Formula; Symmetry; Method; Remark; Formation energy [eV/atom]
monoclinic In5GaSbPAs4; Pm, No. 6; SCAN; doubtful: it includes the strain energy of another functional's geometry; -0.3